## HfRuNiSi2 (I-4m2), neutral Ru-on-Hf antisite, 25-atom cell, from the pure elements
r2SCAN results
formation energy: 3.0 eV

## NaFeGe2O6 (C2/c), (001) surface, 10.5 Å film
r2SCAN results
remark: not the ground state
surface energy: 1.2 J/m2

## GeSi$_{3}$C (R3m, rhombohedral), Ga substitutional on Si ($\mathrm{Ga_{Si}}$) (site 3 of 6), 1 out of 18
SevenNet-l3i5 (machine-learned potential) results
substitution energy: 0.3 eV

## La$_{2}$Au$_{4}$Ga$_{3}$Si (C222, orthorhombic), In substitutional on Au ($\mathrm{In_{Au}}$) (site 1 of 3), 1 out of 12
PET-OMat-S (machine-learned potential) results
substitution energy: 0.4 eV

## K2TeBr6 (P21/c), S substituting for Br (site 2 of 3), 1 in 24
r2SCAN+D4 results
remark: doubtful: it includes the strain energy of another functional's geometry
substitution energy: 2.2 eV

## HfVS2Se2 (Pm), sheet, 1 layer
HISS results
density of states within about 0.2 eV of the Fermi level: 0.209 states/eV per atom
spin polarisation near the Fermi level: 46.22 %
largest spin moment on one atom: 1.715 μB

## TiTa$_{2}$W$_{2}$Mo$_{4}$ (C2/m, monoclinic), (100) surface plane, t$_{film}$ = 12.8 Å
BEEF-vdW results
work function: 4.5 eV

## Ti$_{3}$Te (Pm$\bar{3}$n, cubic), neutral missing Te atom ($\mathrm{v_{Te}}$), 32-atom simulation cell
SOGGA results
density of states within about 0.4 eV of the Fermi level: 1.440 states/eV per atom